Crystal, System, Theory, Remark, Mean nearest-neighbor distance of Br [Å], Displacement of Br from the lattice site [Å], Mean nearest-neighbor distance of the replaced atom in the undoped host [Å]
2H-WS2 (P63/mmc) substitutionally doped with bromine to 3.7×10²⁰ cm⁻³ (1% of the sulfur sites), "bulk layered crystal, periodic array of neutral dopants, at the undoped r2SCAN+rVV10 lattice, site symmetry 3m", r2SCAN+rVV10, not checked against measurements, 2.624, 0.27, 2.409